r2SCAN meta-GGA run on Ca4Ir7Sb6 in Im-3m, no. 229 finished: d_NN(Ir–Sb) = 2.70 Å, d_NN(Ca–Ir) = 3.09 Å
r2SCAN meta-GGA run on Mn2SbAs in P-6m2 finished: average volume of manganese atoms by Bader partitioning = 12.7 Å^3, average volume of antimony atoms by Bader partitioning = 28.2 Å^3, average volume of arsenic atoms by Bader partitioning = 24.9 Å^3
r2SCAN meta-GGA run on C4Fe5Y2 in Fmmm, no. 69 finished: plasma energy = 2.60 eV, rms Fermi velocity ⟨v_F²⟩^(1/2) = 2.44 ×10⁵ m/s, resistivity–mean free path product (ρλ) = 18.8 ×10⁻¹⁶ Ω m², lowest free-carrier plasma energy = 2.29 eV, maximum plasma frequency = 2.83 eV, product of resistivity and electron mean free path along the most favourable axis = 16.1 ×10⁻¹⁶ Ω m²
r2SCAN meta-GGA run on Y3GeC in Pnma finished: net magnetization = 0.099 T, Fermi-level spin polarization = 82 %
r²SCAN+rVV10 run on CsS3UZn in Cmcm, no. 63 finished: U spin moment magnitude (with SOC) = 2.46 Bohr magnetons, total spin moment (SOC included) = 2.88 μB per formula unit
r2SCAN meta-GGA run on Ga3GePd2Y3 in P-62m, no. 189 finished: number of electrons in occupied 4d states per Y atom = 2.0, occupied Y 4d band centre relative to E_F = -2.79 eV, number of electrons in occupied 4d states per Pd atom = 9.2, occupied Pd 4d band centre relative to E_F = -3.72 eV, number of electrons in occupied 4s states per Ga atom = 1.2, occupied Ga 4s band centre relative to E_F = -6.41 eV
r2SCAN meta-GGA run on CaAl2SiO6 in P21/c finished: V_zz at the Ca nucleus = 4.67 ×10²¹ V/m², EFG asymmetry parameter η at the Ca site = 0.30, unsigned quadrupole coupling constant (QCC) of Ca = 4.61 MHz, highest Ca NQR frequency = 0.979 MHz, V_zz at the Si nucleus = -4.11 ×10²¹ V/m², EFG asymmetry parameter η at the Si site = 0.29
r2SCAN meta-GGA run on RhSi2 in Cmce, no. 64 finished: real part of the dielectric function at 633 nm = 1.8, imaginary part of the relative permittivity at 633 nm = 12